CoF6FeLi (P321), element: Co
functional: r2SCAN+U+V
mean r2SCAN linear-response U: 6.26 eV
metal–ligand ⟨V⟩ (LR, r2SCAN): 0.88 eV

manganese(III) fluoride (C2/c), element: Mn
functional: r2SCAN+U+V
mean r2SCAN linear-response U: 6.18 eV
metal–ligand ⟨V⟩ (LR, r2SCAN): 1.43 eV

α-ferrous sulfate (Cmcm), element: Fe
functional: r2SCAN+U+V
mean r2SCAN linear-response U: 7.18 eV
metal–ligand ⟨V⟩ (LR, r2SCAN): 1.14 eV

potassium chromite (R-3m), element: Cr
functional: r2SCAN+U+V
mean r2SCAN linear-response U: 5.80 eV
metal–ligand ⟨V⟩ (LR, r2SCAN): 0.97 eV

F15Fe3Mn2 (C2), element: Mn
functional: r2SCAN+U+V
mean r2SCAN linear-response U: 6.30 eV
metal–ligand ⟨V⟩ (LR, r2SCAN): 1.58 eV

elpasolite-type F6FeK2Li (Fm-3m), element: Fe
functional: r2SCAN+U+V
mean r2SCAN linear-response U: 3.72 eV
metal–ligand ⟨V⟩ (LR, r2SCAN): 1.61 eV

RbPdCrF6 (F-43m), element: Cr
functional: r2SCAN+U+V
mean r2SCAN linear-response U: 5.74 eV
metal–ligand ⟨V⟩ (LR, r2SCAN): 1.64 eV

AsCl5Mn4 (P2/m), element: Mn
functional: r2SCAN+U+V
mean r2SCAN linear-response U: 4.49 eV
metal–ligand ⟨V⟩ (LR, r2SCAN): 0.04 eV

Co2Ga2S5 (C2), element: Co
functional: r2SCAN+U+V
mean r2SCAN linear-response U: 6.27 eV
metal–ligand ⟨V⟩ (LR, r2SCAN): 0.52 eV

F6Rb2Tc (P-3m1), element: Tc
functional: r2SCAN+U+V
mean r2SCAN linear-response U: 2.95 eV
metal–ligand ⟨V⟩ (LR, r2SCAN): 1.79 eV

CuNiBr4 (Pc), element: Cu
functional: r2SCAN+U+V
mean r2SCAN linear-response U: 5.68 eV
metal–ligand ⟨V⟩ (LR, r2SCAN): 0.11 eV

Co2F3 (R-3c), element: Co
functional: r2SCAN+U+V
mean r2SCAN linear-response U: 4.72 eV
metal–ligand ⟨V⟩ (LR, r2SCAN): 0.02 eV